{"formula": "hafnium carbide (Hf₃C₂)", "sg": "R3̄m, No. 166", "xc": "r2SCAN meta-GGA", "mean Bader charge (Hf) [e]": 1.45, "mean Bader charge (C) [e]": -2.18}